Calculated properties

Task: estimate the dielectric-dependent range-separated hybrid r2SCAN result for copper adatom on a free-standing trigonal-prismatic (2H) MoTe2 monolayer.
Answer: thermodynamically stable charge state with the Fermi level at mid-gap 1 e, largest stable q (signed) 1 e and q_min (stable charge states) -1 e

Task: estimate the dielectric-dependent range-separated hybrid r2SCAN result for a vacancy of Se beside a vacancy of Se across the layer in free-standing monolayer GeSe (puckered) (remark: a charge is only barely stable).
Answer: thermodynamically stable charge state with the Fermi level at mid-gap 0.00 e, largest stable q (signed) 1 e and q_min (stable charge states) -2 e